Computed values

## orthorhombic LiCd2InTe2Se2 (Fmm2, orthorhombic)
PET-MAD-S 1.6+D3(BJ) (machine-learned potential) results
transverse sound velocity v_t of the polycrystalline aggregate: 1.652 km s⁻¹
Debye temperature Θ_D from the average sound velocity: 177.4 K

## trigonal CsPdO6Br (P312, trigonal)
DFT (r2SCAN) results
remark: without LO-TO splitting
highest phonon wavenumber at q = 0 (without LO–TO splitting): 664 1/cm

## Na2TiF6 (P-62m), on the lattice of Na2ZrF6
DFT (r2SCAN) results
nearest-neighbor distance averaged over all atoms: 2.091 Å
mean Ti-site bond distance (CN = 9): 2.104 Å

## RbKZn2As2 (P-3m1)
DFT (r2SCAN) results
CBM effective mass: 0.08 mₑ

## Mo2GaC MAX phase (P63/mmc, hexagonal)
HSEsol results
near-Fermi-level density of states (DOS, window half-width ≈ 0.2 eV): 0.427 states/eV per atom

## trigonal ordered Zn0.5Hg0.5Se0.25Te0.75 (P3m1, trigonal), -2.4% biaxial strain parallel to (10-10), zero out-of-plane strain
Stillinger-Weber (force field) results
wavenumber of the lowest-lying optical phonon at the Brillouin zone centre (negative if imaginary): 33.09 1/cm

## tetragonal Mg3SeTe2 (I-4m2, tetragonal)
PET-MAD-S 1.6+D3(BJ) (machine-learned potential) results
mean atomic volume: 30.5 Å3/atom

## AlB2-type MgB2 (P6/mmm), +4.5% shear strain between [1-100] and [11-20]
DFT (PBEsol) results
remark: without LO-TO splitting
highest phonon wavenumber at q = 0 (without LO–TO splitting): 691 1/cm

## monoclinic POFCl2 (P21/c, monoclinic)
r2SCAN+D4 results
mean atomic volume: 21.2 Å3/atom

## trigonal SrRuIrO6 (P312, trigonal)
SevenNet-l3i5 (machine-learned potential) results
bulk modulus K: 83 GPa

## AuCu I, -1.6% [001] uniaxial strain
DFT (r2SCAN) results
remark: doubtful: the k-mesh, or the interpolation on it, may be too coarse
E(ε) − E(0): 1.263 meV/atom
uniaxial stress (+ tensile, − compressive): -0.660 GPa

## monoclinic Ga4PNAs2 (Pm, monoclinic)
DFT (r2SCAN) results
maximum phonon frequency at Γ (simulation cell): 555.4 1/cm
E_mix (ref. Ga2NAs and Ga2PAs, both Pmc21): 56.38 meV/atom